compound  space group  case  functional  remark  result
Sc3GaC  P63/mmc  -  SOGGA  -  mean atomic volume 17.4 Å³/atom
CoAuNi  I4mm  -  PBEsol  without LO-TO splitting  highest-frequency Γ mode without LO–TO splitting 263 1/cm
Pd4Ni  I4/mmm  -1% uniaxial strain along [110]  HSE06  -  N(E) within ~0.2 eV of E_F 0.475 states/eV per atom; spin polarisation near the Fermi level -58.79 %; largest single-site spin moment (m_max) 1.366 μ_B; energy relative to the unstrained structure 0.392 meV/atom; σ_uniaxial (tensile > 0) -0.845 GPa
Mg2NiN2  C2/m, No. 12  +3% biaxial strain in the (001) plane, other dimensions held  PBEsol  -  frequency of the lowest Γ-point optical mode (negative values denote imaginary frequencies) 134.7 1/cm
ordered Ba0.25Ca0.75S  Cmmm, No. 65  -  r²SCAN  without LO-TO splitting  highest-frequency Γ mode without LO–TO splitting 278 1/cm
Gd3RbK2S6  C2/m, No. 12  -  r²SCAN  -  bulk modulus B_0 45 GPa
CdIn4P4Se  R3m, No. 160  -  SevenNet-0 (machine-learned potential)  -  elastic stiffness coefficient c44 19.78 GPa; polycrystalline Poisson's ratio ν (Hill average) 0.304; longitudinal acoustic velocity (polycrystalline average) 4.256 km s⁻¹; isotropic aggregate V_S 2.259 km s⁻¹; θ_D from the mean sound velocity 250.4 K
AlPd2Ga  Cmcm  -  PBEsol  -  frequency of the lowest Γ-point optical mode (negative values denote imaginary frequencies) 64.20 1/cm; electron-phonon coupling strength λ 0.673; electron MFP at 300 K 6.118 nm
Sr2PtSe  P4/mmm, No. 123  -  PBEsol  -  frequency of the lowest Γ-point optical mode (negative values denote imaginary frequencies) 42.00 1/cm
K2Ti2O5  C2/m  -  WC  doubtful: it includes the strain energy of another functional's geometry  ΔE_f -2.74 eV/atom
Ti2WAl3  P-3m1  -  PET-OMAD-S (machine-learned potential)  -  ΔE_f -0.22 eV/atom
Fr2AuScBr2Cl4  I4/mmm, No. 139  -  AM05  -  mean atomic volume 34.0 Å³/atom